Simulation summary

| formula | case | method | remark | transition-state energy (relative to the separated reactants) [eV] | activation barrier (from the adsorbed state) [eV] | shift of the transition-state energy by the inhibitor (inhibited less uninhibited surface, each at its best site) [eV] |
|---|---|---|---|---|---|---|
| TiN (100), bare | reaction Ru(EtCp)2 → C14H17Ru* + H* (by C-H scission, on the surface's metal atoms; Ru(EtCp)2 = bis(ethylcyclopentadienyl)ruthenium) at a full inhibitor layer of butylsilane (bound by SiH3(nBu) → SiC4H11* + ½ H2; 5.6 per nm²), cell footprint 1.78 nm² | r²SCAN+rVV10 | not checked against measurements; a structure isn't fully relaxed; from a constrained structure, not a true saddle; the inhibitors move aside, over an unknown barrier | 6.21 | 6.70 | 5.88 |